Relaxed structures from a DFT study of Au on Ga's site at the Ga core of the Lomer edge dislocation in GaAs (F-43m)

They can include metastable forms and reference structures, such as a clean host or a free molecule. Learned potentials proposed many of the starting structures, and made any amorphous part.

The defect in the dipole's cell (As280AuGa279, charge -2), relaxed in r2SCAN:
560
Lattice="19.9079 -20.1493 -2.0116 19.9108 20.1493 1.9971 0 0 16.0337" pbc="T T T"
Ga 19.968 -17.996 -0.007
As 22.062 -16.565 -0.01
As 18.082 -16.511 -0.007
Ga 24.433 -12.277 -0.014
Ga 20.44 -12.246 -0.008
Ga 16.545 -12.14 -0.006
Ga 12.631 -11.977 -0.005
As 26.496 -10.857 0
As 18.53 -10.752 -0.006
As 22.449 -10.807 -0.008
As 10.616 -10.673 -0.004
As 14.638 -10.678 -0.005
Ga 8.633 -6.671 -0.003
Ga 12.599 -6.671 -0.005
Ga 16.494 -6.558 -0.005
Ga 20.361 -6.469 -0.007
Ga 24.367 -6.459 -0.008
Ga 28.464 -6.382 -0.012
Ga 32.587 -6.382 -0.013
As 10.615 -5.362 -0.004
As 6.73 -5.218 -0.003
As 14.501 -5.218 -0.005
As 18.351 -5.031 -0.007
As 22.309 -5.016 -0.008
As 26.352 -4.971 -0.009
As 34.699 -4.971 -0.012
As 30.525 -4.854 -0.011
Ga 9.398 -1.227 -0.004
Ga 11.834 -1.227 -0.004
Ga 5.586 -0.801 -0.001
Ga 15.645 -0.801 -0.007
Ga 1.565 -0.728 0
Ga 19.667 -0.728 -0.007
Ga 23.714 -0.692 -0.009
Ga 37.338 -0.692 -0.013
Ga 27.811 -0.62 -0.01
Ga 33.24 -0.62 -0.012
As 19.563 -19.399 1.997
Ga 18.299 -15.093 1.996
Ga 22.271 -15.138 1.993
As 20.335 -13.673 1.996
As 24.358 -13.738 1.99
As 16.479 -13.519 1.998
Ga 18.529 -9.357 1.998
Ga 22.451 -9.362 1.996
Ga 26.486 -9.382 1.995
Ga 10.616 -9.329 2
Ga 14.627 -9.331 1.999
As 8.606 -8.017 2.001
As 12.625 -8.016 1.999
As 16.576 -7.93 1.998
As 20.467 -7.894 1.997
As 24.453 -7.913 2
As 28.511 -7.874 1.994
Ga 10.616 -4.028 2.001
Ga 6.848 -3.854 2.002
Ga 14.384 -3.854 2.001
Ga 18.148 -3.615 1.996
Ga 22.116 -3.585 1.996
Ga 26.213 -3.517 1.995
Ga 34.839 -3.517 1.992
Ga 30.526 -3.362 1.993
As 8.796 -2.51 2.001
As 12.435 -2.511 2.001
As 5.126 -2.205 2.001
As 16.105 -2.204 1.995
As 20.037 -2.137 1.996
As 24.05 -2.112 1.996
As 37.001 -2.112 1.991
As 28.218 -2.021 1.994
As 32.833 -2.021 1.992
Ga 8.266 1.906 2.029
Ga 12.964 1.908 2.021
Ga 4.098 2.116 2.001
Ga 17.133 2.116 1.994
Ga 21.172 2.152 1.996
Ga 25.12 2.208 1.996
Ga 35.932 2.209 1.99
Ga 28.791 2.681 1.994
Ga 32.261 2.681 1.992
As 10.612 3.062 1.996
As 6.285 3.465 1.987
As 14.945 3.465 1.983
As 19.078 3.584 1.995
As 23.059 3.637 1.996
As 26.767 3.931 1.994
As 34.285 3.932 1.992
As 30.526 4.277 1.993
Ga 8.568 7.716 1.958
Ga 12.663 7.715 1.957
Ga 16.708 7.871 1.992
Ga 20.702 7.902 1.996
Ga 24.596 8.008 1.995
Ga 28.512 8.172 1.994
As 10.616 9.231 1.995
As 14.644 9.291 2.008
As 18.692 9.34 1.998
As 22.612 9.397 1.996
As 26.504 9.47 1.995
Ga 24.649 13.591 1.995
Ga 16.776 13.689 2
Ga 20.781 13.679 1.997
As 18.834 15.133 1.998
As 22.791 15.117 1.997
Ga 19.962 -17.998 4.001
As 22.054 -16.562 3.999
As 18.08 -16.51 4.001
Ga 24.44 -12.286 3.995
Ga 20.446 -12.248 4
Ga 16.549 -12.141 4.002
Ga 12.632 -11.977 4.003
As 26.516 -10.882 3.994
As 18.535 -10.753 4.001
As 22.458 -10.811 3.999
As 10.616 -10.674 4.004
As 14.64 -10.679 4.002
Ga 8.632 -6.674 4.005
Ga 12.599 -6.673 4.003
Ga 16.496 -6.56 4.003
Ga 20.363 -6.47 4.001
Ga 24.367 -6.459 4.003
Ga 28.467 -6.382 3.997
Ga 32.584 -6.382 3.995
As 10.615 -5.365 4.004
As 6.729 -5.222 4.005
As 14.503 -5.222 4.003
As 18.352 -5.032 4
As 22.309 -5.016 4.002
As 26.353 -4.971 4
As 34.698 -4.972 3.997
As 30.525 -4.852 3.998
Ga 9.397 -1.232 4.009
Ga 11.834 -1.232 4.009
Ga 5.56 -0.823 4.016
Ga 15.669 -0.822 4.01
Ga 1.559 -0.729 4.007
Ga 19.673 -0.729 4
Ga 23.717 -0.693 4
Ga 37.335 -0.692 3.995
Ga 27.812 -0.62 3.998
Ga 33.24 -0.619 3.996
As 7.734 0.518 4.012
As 13.495 0.52 4.005
As 3.688 0.703 4.003
As 17.542 0.703 3.995
As 21.577 0.75 3.999
As 25.617 0.82 4
As 35.436 0.821 3.995
As 29.282 1.343 3.998
As 31.772 1.344 3.997
Ga 10.614 4.574 3.969
Ga 6.424 4.906 3.99
Ga 14.807 4.906 3.986
Ga 18.87 5.011 3.997
Ga 22.843 5.055 3.999
Ga 26.677 5.306 3.998
Ga 34.375 5.306 3.996
Ga 30.527 5.578 3.997
As 8.594 6.209 3.982
As 12.637 6.208 3.98
As 16.782 6.41 3.997
As 20.806 6.476 4
As 24.662 6.629 3.999
As 28.516 6.836 3.998
As 32.537 6.836 3.996
Ga 10.617 10.732 3.989
Ga 14.656 10.767 4.004
Ga 18.691 10.786 4.002
Ga 22.613 10.793 4
Ga 26.515 10.817 3.999
As 16.689 12.236 4.008
As 24.566 12.219 3.999
As 12.631 12.275 4.004
As 20.674 12.254 4.001
Ga 22.994 16.534 4
Ga 19.027 16.564 4.003
As 21.105 18.012 4.001
As 19.563 -19.4 6.006
Ga 18.299 -15.093 6.006
Ga 22.269 -15.139 6.005
As 20.335 -13.672 6.005
As 24.355 -13.737 6.004
As 16.48 -13.519 6.007
Ga 18.533 -9.359 6.006
Ga 22.457 -9.366 6.004
Ga 26.501 -9.402 6.003
Ga 10.616 -9.331 6.008
Ga 14.629 -9.333 6.006
As 8.605 -8.019 6.008
As 12.626 -8.019 6.006
As 16.58 -7.933 6.006
As 20.473 -7.898 6.004
As 24.464 -7.925 6.003
As 28.512 -7.877 6.002
Ga 10.616 -4.036 6.01
Ga 6.846 -3.861 6.011
Ga 14.386 -3.861 6.009
Ga 18.156 -3.623 6.007
Ga 22.116 -3.584 6.004
Ga 26.215 -3.517 6.003
Ga 34.837 -3.517 6
Ga 30.526 -3.36 6.002
As 8.795 -2.518 6.009
As 12.436 -2.519 6.009
As 5.117 -2.218 6.016
As 16.113 -2.216 6.009
As 20.039 -2.138 6.004
As 24.052 -2.112 6.004
As 37 -2.112 5.999
As 28.219 -2.02 6.003
As 32.833 -2.02 6
Ga 8.195 1.899 6.01
Ga 13.036 1.9 6.005
Ga 4.071 2.103 6.01
Ga 17.161 2.103 6.002
Ga 21.179 2.151 6.004
Ga 25.122 2.208 6.004
Ga 35.93 2.209 5.999
Ga 28.791 2.681 6.002
Ga 32.261 2.682 6.001
As 10.615 3.1 6.017
As 6.252 3.468 6.006
As 14.979 3.468 6.001
As 19.086 3.587 6.004
As 23.061 3.638 6.005
As 26.768 3.932 6.003
As 34.284 3.933 6
As 30.526 4.277 6.002
Ga 8.603 7.699 5.992
Ga 12.629 7.698 5.99
Ga 16.701 7.862 6.001
Ga 20.696 7.901 6.003
Ga 24.593 8.008 6.003
Ga 28.51 8.171 6.002
As 10.617 9.238 6.003
As 14.625 9.266 6.002
As 18.683 9.337 6.005
As 22.607 9.396 6.003
As 26.502 9.469 6.002
Ga 24.647 13.589 6.004
Ga 16.776 13.69 6.011
Ga 20.779 13.679 6.006
As 18.833 15.133 6.008
As 22.79 15.116 6.004
Ga 19.962 -17.998 8.011
As 22.054 -16.562 8.011
As 18.08 -16.51 8.01
Ga 24.44 -12.286 8.013
Ga 20.446 -12.248 8.011
Ga 16.549 -12.141 8.011
Ga 12.632 -11.977 8.012
As 26.516 -10.883 8.012
As 18.535 -10.753 8.011
As 22.458 -10.811 8.009
As 10.616 -10.674 8.013
As 14.64 -10.679 8.011
Ga 8.631 -6.678 8.014
Ga 12.6 -6.677 8.011
Ga 16.498 -6.562 8.011
Ga 20.366 -6.474 8.008
Ga 24.369 -6.46 8.004
Ga 28.467 -6.382 8.008
Ga 32.584 -6.382 8.006
As 10.615 -5.371 8.012
As 6.728 -5.226 8.014
As 14.503 -5.226 8.011
As 18.357 -5.038 8.009
As 22.311 -5.017 8.006
As 26.354 -4.972 8.006
As 34.698 -4.972 8.003
As 30.526 -4.853 8.004
Ga 9.398 -1.24 8.013
Ga 11.834 -1.24 8.013
Ga 5.559 -0.822 8.016
Ga 15.672 -0.821 8.01
Ga 1.555 -0.734 8.017
Ga 19.677 -0.734 8.009
Ga 23.718 -0.693 8.008
Ga 37.334 -0.693 8.003
Ga 27.813 -0.62 8.007
Ga 33.239 -0.619 8.005
As 7.747 0.524 8.016
As 13.484 0.525 8.01
As 3.685 0.7 8.017
As 17.546 0.701 8.009
As 21.577 0.75 8.009
As 25.617 0.82 8.009
As 35.436 0.821 8.003
As 29.281 1.344 8.006
As 31.771 1.344 8.005
Ga 10.616 4.614 8.013
Ga 6.414 4.904 8.015
Ga 14.818 4.904 8.011
Ga 18.873 5.01 8.009
Ga 22.843 5.055 8.009
Ga 26.677 5.306 8.007
Ga 34.376 5.307 8.005
Ga 30.527 5.578 8.006
As 8.587 6.213 8.014
As 12.645 6.213 8.013
As 16.786 6.412 8.01
As 20.807 6.477 8.009
As 24.662 6.63 8.007
As 28.516 6.836 8.007
As 32.537 6.837 8.005
Ga 10.617 10.733 8.013
Ga 14.641 10.748 8.011
Ga 18.685 10.782 8.01
Ga 22.61 10.79 8.008
Ga 26.513 10.816 8.007
As 16.678 12.224 8.011
As 24.563 12.216 8.007
As 12.63 12.272 8.012
As 20.669 12.251 8.008
Ga 22.986 16.525 8.012
Ga 19.027 16.566 8.01
As 21.104 18.012 8.008
As 19.563 -19.4 10.015
Ga 18.299 -15.093 10.015
Ga 22.272 -15.138 10.018
As 20.335 -13.672 10.015
As 24.358 -13.738 10.018
As 16.479 -13.519 10.016
Ga 18.53 -9.358 10.015
Ga 22.452 -9.363 10.013
Ga 26.487 -9.382 10.011
Ga 10.616 -9.33 10.017
Ga 14.628 -9.332 10.016
As 8.606 -8.019 10.019
As 12.625 -8.018 10.017
As 16.578 -7.931 10.016
As 20.468 -7.895 10.014
As 24.454 -7.914 10.007
As 28.511 -7.875 10.01
Ga 10.616 -4.036 10.015
Ga 6.846 -3.861 10.017
Ga 14.387 -3.861 10.015
Ga 18.157 -3.624 10.011
Ga 22.119 -3.587 10.011
Ga 26.214 -3.518 10.01
Ga 34.837 -3.518 10.008
Ga 30.526 -3.363 10.01
As 8.796 -2.519 10.016
As 12.436 -2.52 10.016
As 5.117 -2.217 10.017
As 16.114 -2.217 10.01
As 20.041 -2.14 10.014
As 24.052 -2.112 10.012
As 36.999 -2.112 10.007
As 28.219 -2.021 10.011
As 32.832 -2.021 10.009
Ga 8.195 1.899 10.022
Ga 13.037 1.899 10.016
Ga 4.071 2.103 10.024
Ga 17.161 2.103 10.016
Ga 21.179 2.151 10.013
Ga 25.122 2.208 10.013
Ga 35.931 2.209 10.008
Ga 28.791 2.682 10.011
Ga 32.261 2.682 10.01
As 10.616 3.1 10.01
As 6.252 3.469 10.025
As 14.98 3.468 10.02
As 19.086 3.587 10.015
As 23.061 3.639 10.013
As 26.768 3.933 10.011
As 34.284 3.933 10.009
As 30.526 4.278 10.01
Ga 8.604 7.698 10.036
Ga 12.63 7.699 10.035
Ga 16.702 7.863 10.019
Ga 20.696 7.901 10.014
Ga 24.593 8.008 10.012
Ga 28.51 8.171 10.011
As 10.617 9.238 10.023
As 14.626 9.267 10.02
As 18.684 9.337 10.015
As 22.607 9.396 10.013
As 26.502 9.469 10.012
Ga 24.645 13.587 10.011
Ga 16.775 13.69 10.011
Ga 20.776 13.674 10.013
As 18.832 15.133 10.012
As 22.785 15.11 10.013
Ga 19.969 -17.997 12.018
As 22.063 -16.565 12.02
As 18.082 -16.511 12.018
Ga 24.434 -12.278 12.022
Ga 20.44 -12.246 12.019
Ga 16.546 -12.14 12.02
Ga 12.631 -11.977 12.021
As 26.498 -10.858 12.007
As 18.53 -10.752 12.019
As 22.45 -10.808 12.016
As 10.616 -10.673 12.022
As 14.638 -10.678 12.02
Ga 8.632 -6.674 12.023
Ga 12.599 -6.673 12.02
Ga 16.496 -6.56 12.02
Ga 20.362 -6.47 12.018
Ga 24.367 -6.46 12.015
Ga 28.465 -6.382 12.016
Ga 32.587 -6.382 12.015
As 10.615 -5.365 12.022
As 6.729 -5.222 12.023
As 14.503 -5.222 12.021
As 18.352 -5.032 12.02
As 22.309 -5.016 12.017
As 26.352 -4.971 12.015
As 34.699 -4.971 12.013
As 30.526 -4.854 12.014
Ga 9.397 -1.232 12.017
Ga 11.835 -1.233 12.017
Ga 5.561 -0.822 12.016
Ga 15.671 -0.823 12.01
Ga 1.558 -0.731 12.026
Ga 19.675 -0.73 12.018
Ga 23.717 -0.693 12.016
Ga 37.335 -0.693 12.012
Ga 27.812 -0.621 12.015
Ga 33.239 -0.62 12.013
As 7.735 0.52 12.021
As 13.497 0.518 12.014
As 3.688 0.702 12.03
As 17.544 0.702 12.022
As 21.577 0.75 12.017
As 25.617 0.82 12.017
As 35.436 0.82 12.011
As 29.281 1.343 12.014
As 31.771 1.343 12.013
Ga 6.425 4.906 12.041
Ga 14.809 4.906 12.036
Ga 18.87 5.011 12.022
Ga 22.843 5.055 12.018
Ga 26.677 5.306 12.016
Ga 34.375 5.306 12.013
Ga 30.527 5.578 12.014
As 8.595 6.208 12.046
As 12.638 6.209 12.044
As 16.783 6.411 12.024
As 20.807 6.476 12.019
As 24.662 6.63 12.016
As 28.516 6.836 12.015
As 32.537 6.837 12.014
Ga 10.618 10.732 12.037
Ga 14.657 10.768 12.019
Ga 18.69 10.786 12.019
Ga 22.613 10.792 12.017
Ga 26.515 10.816 12.016
As 16.69 12.236 12.014
As 24.565 12.218 12.016
As 12.632 12.275 12.02
As 20.674 12.253 12.018
Ga 22.986 16.525 12.016
Ga 19.024 16.562 12.018
As 21.102 18.01 12.019
Ga 10.618 4.575 12.057
As 19.568 -19.399 14.023
Ga 18.291 -15.093 14.022
Ga 22.258 -15.132 14.022
As 20.322 -13.672 14.022
As 24.334 -13.737 14.021
As 16.474 -13.519 14.024
Ga 18.529 -9.356 14.023
Ga 22.451 -9.362 14.021
Ga 26.487 -9.387 14.02
Ga 10.616 -9.329 14.026
Ga 14.627 -9.331 14.024
As 8.606 -8.016 14.027
As 12.625 -8.016 14.025
As 16.576 -7.93 14.024
As 20.467 -7.894 14.022
As 24.454 -7.915 14.02
As 28.51 -7.875 14.019
Ga 10.616 -4.028 14.025
Ga 6.848 -3.854 14.026
Ga 14.384 -3.854 14.024
Ga 18.148 -3.615 14.024
Ga 22.116 -3.585 14.021
Ga 26.213 -3.517 14.02
Ga 34.839 -3.517 14.017
Ga 30.526 -3.363 14.018
As 8.796 -2.509 14.025
As 12.435 -2.511 14.025
As 5.126 -2.204 14.031
As 16.105 -2.204 14.025
As 20.037 -2.137 14.023
As 24.05 -2.112 14.021
As 37.001 -2.112 14.016
As 28.218 -2.021 14.019
As 32.833 -2.021 14.018
Ga 8.269 1.909 14.005
Ga 12.966 1.907 13.997
Ga 4.099 2.116 14.033
Ga 17.135 2.116 14.024
Ga 21.173 2.152 14.021
Ga 25.121 2.208 14.021
Ga 35.932 2.208 14.015
Ga 28.791 2.681 14.019
Ga 32.261 2.681 14.017
As 10.619 3.064 14.032
As 6.286 3.465 14.044
As 14.947 3.465 14.038
As 19.078 3.584 14.024
As 23.059 3.637 14.022
As 26.768 3.931 14.019
As 34.285 3.932 14.017
As 30.526 4.277 14.018
Ga 16.709 7.872 14.029
Ga 20.702 7.902 14.023
Ga 24.596 8.008 14.021
Ga 28.512 8.172 14.02
As 10.618 9.231 14.031
As 14.645 9.293 14.014
As 18.692 9.34 14.023
As 22.612 9.397 14.021
As 26.504 9.47 14.021
Ga 24.647 13.589 14.02
Ga 16.776 13.689 14.023
Ga 20.78 13.679 14.023
As 18.833 15.133 14.023
As 22.79 15.117 14.024
Ga 8.571 7.715 14.07
Ga 12.666 7.716 14.067
As 7.766 0.551 16.033
As 13.465 0.551 16.027
As 3.698 0.706 16.034
As 17.534 0.706 16.026
As 21.572 0.75 16.025
As 25.615 0.82 16.025
As 35.438 0.82 16.02
As 29.281 1.343 16.023
As 31.771 1.343 16.022
Au 10.622 4.65 16.032
Ga 6.437 4.96 16.033
Ga 14.798 4.958 16.026
Ga 18.884 5.017 16.026
Ga 22.851 5.056 16.026
Ga 26.681 5.306 16.024
Ga 34.372 5.306 16.021
Ga 30.527 5.577 16.023
As 8.579 6.231 16.031
As 12.656 6.232 16.028
As 16.807 6.412 16.027
As 20.82 6.477 16.026
As 24.668 6.63 16.025
As 28.518 6.836 16.024
As 32.536 6.837 16.022
Ga 10.617 10.731 16.03
Ga 14.655 10.762 16.028
Ga 18.691 10.786 16.027
Ga 22.614 10.793 16.025
Ga 26.516 10.817 16.025
As 16.688 12.234 16.028
As 24.566 12.219 16.025
As 12.632 12.275 16.029
As 20.675 12.254 16.027
Ga 22.995 16.534 16.028
Ga 19.027 16.564 16.028
As 21.106 18.012 16.028
